Computed values

With LAK on r2SCAN geometries, we obtain for the 18 Zn atoms in amorphous In-Ga-Zn-O (In:Ga:Zn = 2:1:1) (defect-free, quenched sample 8) (remark: such values missed their lab check; a learned potential made the glass) an overall mean magnitude of the ⁶⁷Zn NMR quadrupolar coupling C_Q of 22.5 MHz, a mean absolute ⁶⁷Zn C_Q of the 14 ZnO4 sites of 22.6 MHz and a mean absolute ⁶⁷Zn C_Q of the 3 ZnO5 sites of 26.8 MHz.